Computed values

Q: What does HISS give for AgZn2Ga (R3m)?
A: The density of states within about 0.2 eV of the Fermi level is 0.249 states/eV per atom and the mean Fermi velocity is 10.83 10⁵ m/s.